r²SCAN+rVV10 gives the reaction BH3(g) → BH2* + H* (dissociative adsorption) at the two atoms of one dimer (bare Si and bare Si) on clean Si(001)-(2×1) (2.36 nm² cell) a transition-state interatomic distance of the B–Si bond made in the reaction of 1.97 angstrom, a transition-state interatomic distance of the H–Si bond made in the reaction of 1.52 angstrom, a R(B-H) in the transition-state geometry, bond broken of 1.92 angstrom and a lower bound on ν‡ (imaginary mode, absolute value) of 283 cm⁻¹.